DFT results

| compound | space group | functional | result |
|---|---|---|---|
| Ca6P3O | No. 36 | r2SCAN+rVV10 | average net Bader charge per Ca atom 1.39 e; average net Bader charge per P atom -2.27 e; average net Bader charge per O atom -1.56 e |
| CaCu4Ge2 | No. 166 | DFT (r2SCAN) | average net Bader charge per Ca atom 1.40 e; average net Bader charge per Cu atom -0.05 e; average net Bader charge per Ge atom -0.61 e |
| BaSr2Eu2Cl10 | I4/mmm | r2SCAN+rVV10 | average net Bader charge per Ba atom 1.61 e; average net Bader charge per Sr atom 1.65 e; average net Bader charge per Eu atom 1.62 e; average net Bader charge per Cl atom -0.82 e |
| MgNiGe2 | Cmcm | DFT (r2SCAN) | average net Bader charge per Mg atom 1.61 e; average net Bader charge per Ni atom -0.75 e; average net Bader charge per Ge atom -0.43 e |
| Hf2Pt2CuZn | No. 72 | DFT (r2SCAN) | average net Bader charge per Hf atom 1.85 e; average net Bader charge per Pt atom -1.89 e; average net Bader charge per Cu atom -0.15 e; average net Bader charge per Zn atom 0.22 e |
| FrCoO2 | No. 63 | r2SCAN+U | average net Bader charge per Fr atom 0.87 e; average net Bader charge per Co atom 1.39 e; average net Bader charge per O atom -1.13 e |
| Ba2PdPt3As4 | No. 115 | DFT (r2SCAN) | average net Bader charge per Ba atom 1.31 e; average net Bader charge per Pd atom -0.23 e; average net Bader charge per Pt atom -0.65 e; average net Bader charge per As atom -0.11 e |
| Tl9SmTe6 | No. 87 | r2SCAN+rVV10 | average net Bader charge per Tl atom 0.39 e; average net Bader charge per Sm atom 1.73 e; average net Bader charge per Te atom -0.88 e |
| LaTe3 | No. 63 | r2SCAN+rVV10 | average net Bader charge per La atom 1.67 e; average net Bader charge per Te atom -0.56 e |
| Cs3TlBr4 | No. 13 | r2SCAN+rVV10 | average net Bader charge per Cs atom 0.83 e; average net Bader charge per Tl atom 0.68 e; average net Bader charge per Br atom -0.79 e |
| Eu2ScNbO7 | No. 74 | DFT (r2SCAN) | average net Bader charge per Eu atom 2.09 e; average net Bader charge per Sc atom 2.13 e; average net Bader charge per Nb atom 2.91 e; average net Bader charge per O atom -1.32 e |
| Pa3Ni4Si4 | No. 71 | DFT (r2SCAN) | average net Bader charge per Pa atom 1.66 e; average net Bader charge per Ni atom -0.81 e; average net Bader charge per Si atom -0.44 e |